Benchmark for NH3 (P213)

Density
- measured: 0.836 g/cm³ (solid, 88.1 K)
- measured: 800 kg/m³, or 0.8 g/cm³ (solid, solid cryogen)
- calculated, r2SCAN+rVV10: 0.97 g/cm³

Bulk modulus
- measured: 7.56 GPa (ice)
- calculated, r2SCAN+rVV10: 10 GPa

Static dielectric constant
- measured: 4.01 (solid, 183 K)
- calculated, r2SCAN and r2SCAN+rVV10: 3.4